DFT results

Formula	System	Method	Remark	log10 of the Cu(111)/SiOCH uptake rate ratio at 150 °C	log10 of the Cu(111)/SiOCH uptake rate ratio at 250 °C	log10 of the Cu(111)/SiOCH uptake rate ratio at 350 °C
bare Cu(111) versus methylated amorphous SiO2 (SiOCH model) with 2.8 Si-CH3 per nm² and 1.4 OH per nm²	initial uptake of tris(tert-butoxy)(hydroxy)silane with no inhibitor, precursor pressure of 10 Pa	transition-state theory on optB88-vdW//r2SCAN+rVV10 (no better than guessing on published processes)	r2SCAN+rVV10 missed its lab check on sticking probabilities; first steps on ideal surfaces, not a film's selectivity; one patch of a glass that a learned potential made; the slab may have a lower form; this approach missed its lab check on selectivity	4.4	4.1	3.8